Within RPBE on r2SCAN geometries, Ge diffusing interstitially in N1 Zr1 in #225 (remark: not checked against measurements) is found to have a 3D migration barrier of 2.87 eV and a solution energy at the highest saddle point, relative to bulk Ge of 10.74 eV. Within DFT (r2SCAN), a Zn atom (bonded to 4 O at 2.00 to 2.05 Å) in amorphous phase of In-Ga-Zn-O with 1:2:1 cation stoichiometry (defect-free, quenched sample 7) (remark: such values missed their lab check; a learned potential made the glass) is found to have a QCC C_Q for Zn-67 of 10.1 MHz and a ηQ of 0.29. Within PBE0-D3(BJ)/SMD//B3LYP-D4, aqueous-phase scission of the hafnium–oxygen bond in Hf(OH)3-OHf(OH)3 (a molecular model for HfO2) by H3PO4 (no further explicit waters, etchant at 1 mol/L, a path on which the metal first binds the new group) (remark: this method missed its lab check; includes the metal's uptake of water; the metal may hold too few waters; forms with a further bridge, which can be much lower, were left out) is found to have a Gibbs energy change from the separated reactants to the fifth transition state (Hf–O bond rupture) at 25 °C of -36.6 kJ mol⁻¹ and a G(product complex) − G(separated reactants) at 25 °C of -50.0 kJ mol⁻¹. Mg on B's site in h-BN in P63/mmc (at the measured lattice, charge +1, spin 1, about C3v symmetry, nucleus: Mg with 4 N at 1.99 to 2.11 Å, part of the defect, 1.99 Å from the atom with the most spin) was studied in DD-PBE0 on HSE06 geometries, where its ²⁵Mg nuclear quadrupole coupling constant equals -12.0 MHz and its atomic spin population (Voronoi partitioning) equals -0.003 electrons. Within r2SCAN+rVV10, SiH3(NMe2) adsorbed on Ge(110), with one H on each top Ge atom (coverage 0.74 per nm², intact) is found to have a slab deformation energy of 0.00 eV, an adsorbate contribution to the deformation energy of 0.01 eV, an interaction energy of the deformed adsorbate and surface of -0.36 eV and a ΔEc,nl on adsorption (nonlocal dispersion term) of -0.24 eV. A Ga atom (bonded to 4 O; 3.59 Å from the defect) at interstitial H (charge -1; as H on metal; nearest metals Zn at 1.7 Å, In at 2.0 Å, In at 2.8 Å, Zn at 3.1 Å and Ga at 3.4 Å) in amorphous phase of In-Ga-Zn-O with 1:1:2 cation stoichiometry was studied in DFT (r2SCAN) (remark: not checked against measurements; a learned potential made the glass; usually not the lowest form at this charge; without the cell's charged background, about 0.2 eV higher per unit of positive charge; with the core hole its sign may differ), where its Ga 1s binding energy shift without final-state effects, relative to the Ga average in the defect-free film equals -0.39 eV and its ΔEB(Ga 1s, initial state) with respect to the same site in the defect-free cell equals -0.10 eV. A Ge atom (bonded to 3 O at 1.86 to 1.92 Å; 0.0 Å from the defect's centre; 3.4 Å into the amorphous GeO2 from the interface) at a Ge dangling bond (backed by three O) (charge -1; 3.4 Å into the amorphous GeO2 from the interface) in a stack of GeO2 on (001)-oriented Ge was studied in r2SCAN ΔSCF on HSE06 geometries (remark: atoms' shifts narrowly missed their lab check; one small model of the interface), where its Ge 2p BE shift vs. the same atom without the defect equals -2.36 eV. Within B2GP-PLYP-D3(BJ)//ωB97X-D3(BJ), the gas-phase dissociative electron attachment e⁻ + Y(iPr-fmd)3 → Y(iPr-fmd)2⁻ + iPr-fmd (iPr-fmd: N,N'-diisopropylformamidinato) (remark: not checked against measurements; a ground state's spin is unsure) is found to have a thermodynamic threshold (T = 0 K) of 5.69 eV. Within DFT (r2SCAN), substitutional As on the O site in monoclinic HfO2 in #14 (threefold O site, charge +5, As relaxed off the site, like an interstitial beside a vacancy) is found to have an arsenic–oxygen separation for the 5th closest O in the combined coordination environment of As and its unrelaxed site of 3.29 Å, a radial force constant for the 5th shortest As–O contact (counting O atoms neighbouring As or its unrelaxed site) of -0.6 eV/Å², an arsenic–oxygen separation for the 6th closest O in the combined coordination environment of As and its unrelaxed site of 3.29 Å, a radial force constant for the 6th shortest As–O contact (counting O atoms neighbouring As or its unrelaxed site) of 0.1 eV/Å², an As–Hf distance for the 3rd nearest Hf atom among the neighbors of As and of its initial site of 3.62 Å and a radial force constant for the 3rd shortest As–Hf contact (counting Hf atoms neighbouring As or its unrelaxed site) of 1.3 eV/Å². Within PBEsol (partly with r2SCAN force constants) + T-matrix, Sb on Al's site in wurtzite AlN in P63mc (neutral) (remark: not checked against measurements) is found to have a lowest resonant phonon-scattering frequency, sharp or broad, from the scattering phase shifts of 2.4 THz. A Zn atom (bonded to 4 O; 3.73 Å from the defect) at an O vacancy (charge 0; the missing O was bonded to 2 In and 2 Zn; nearest metals In at 1.2 Å, Zn at 2.0 Å, In at 2.5 Å, Zn at 2.7 Å and Zn at 3.6 Å) in amorphous In-Zn mixed oxide with a molar In-to-Zn ratio of 1:5 was studied in HSE06 on r2SCAN geometries (remark: such values missed their lab check; a learned potential made the glass), where its QCC C_Q for Zn-67 equals 15.3 MHz. Within harmonic transition-state theory on RPBE//rev-vdW-DF2, the surface step NiCl* + H* → Ni* + HCl* over Al-terminated NiAl(100) (remark: freeing the products takes more than this barrier; the path's real top is probably higher; only an estimate, as no saddle converged; a reactant or product has no intact minimum) is found to have a 200 °C forward rate constant per site at unit coverages, log10(k/s⁻¹) of -7.5, a 300 °C forward rate constant per site at unit coverages, log10(k/s⁻¹) of -3.8 and a 400 °C forward rate constant per site at unit coverages, log10(k/s⁻¹) of -1.1. WBr on Si-terminated tetragonal WSi2(112) with 14.5 preadsorbed Si atoms/nm² (1.24 nm² cell) was studied in rev-vdW-DF2 (remark: the surface itself rearranges; the layer rearranges into a lower form than its reference; the search may have missed a lower arrangement of the layer), where its shortest W–Si bond length between adsorbate and surface equals 2.44 Å, its shortest adsorbate-surface W-W bond length equals 3.33 Å and its adsorbate W–Br bond length equals 2.47 Å. O migration toward the surface in the N-terminated ε-phase TaN(10-11) slab (the most weakly bound atom of an adsorbed layer of 9.5 O atoms/nm² (8 per cell), with the others left on the surface, from its most stable site up to 2.15 Å deep to that on the surface) was studied in RPBE on rescaled rev-vdW-DF2 geometries (remark: not checked against measurements; the layer reconstructs the surface, and other reconstructions may be lower; a whole plane shifted sideways, so it may depend on the slab's size; the highest saddle may be that of a move along the surface; the saddle leads to a state with a displaced host atom; not the effective barrier, as the route passes a lower minimum that would trap the atom), where its saddle-point energy relative to the initial site, ZPE not included equals 1.53 eV. Within DFT (r2SCAN), interstitial H (charge -1; with two electrons trapped on metals) in low-density amorphous InGaZnO4 (5.24 g/cm³) (remark: not checked against measurements; a learned potential made the glass; with the core hole its sign may differ; some sites may ionize in a larger cell; some sites aren't minima in HSE06; most sites include a lasting rearrangement of the glass; most sites are probably less stable than at charge +1) is found to have a 1σ scatter in the initial-state O 1s XPS binding-energy shift among 34 sites, each averaged over the O within 4 Å of the defect other than hydroxyl O, relative to the same atoms without it of 0.11 eV. Within hybrid DFT (HSE06), substitutional Y on the Zr site adjacent to H in an interstitial position in ordered Hf0.5Zr0.5O2 in #7 (an ordered alloy, in its lowest form at each charge) (remark: not checked against measurements) is found to have a minimum eigenvalue of the elastic dipole tensor P(q = -2), electron chemical potential at the VBM (positive for a defect that expands the host) of 4.2 eV, a P2 (principal elastic dipole components ordered P1 ≤ P2 ≤ P3, positive = expansive), q = -2, EF = E_VBM of 11.3 eV and a largest principal value of the elastic dipole tensor in charge state -2 with the Fermi level at the VBM (positive for lattice expansion) of 22.2 eV.